r2SCAN predicts that an O atom (bonded to 4 Ga; to 3 Ga without the defect; 3.07 Å from the defect) at an O vacancy (charge 0; the missing O was bonded to 3 Ga and 1 Zn; nearest metals Ga at 1.6 Å, Ga at 1.8 Å, Ga at 2.1 Å, Zn at 2.7 Å and Ga at 3.5 Å) in amorphous Ga-Zn oxide (Ga:Zn = 5:1) (remark: such values missed their lab check; a learned potential made the glass; the sign means little, as η is near 1) has a quadrupole coupling C_Q of ¹⁷O of 2.36 MHz and a field-gradient asymmetry η of 0.91.

rev-vdW-DF2 gives Zr in place of one Rh atom 5.2 Å below the Rh(110) surface (remark: this method missed its lab check on pure metals) a substitution energy (Zr taken from solid Zr, Rh returned to solid Rh) of -2.19 eV.